Computed values

Crystal, Space group, System, Theory, Mean density of states in a window of roughly ±0.2 eV centred on E_F [states/eV per atom]
NbHfC2, "R-3m, #166", "(10-10) slab, 3.7 Å thick layer", DFT (PBEsol), 0.318
CuAl, "P4/mmm, #123", "(110) slab, 11.8 Å thick layer", r2SCAN meta-GGA, 0.317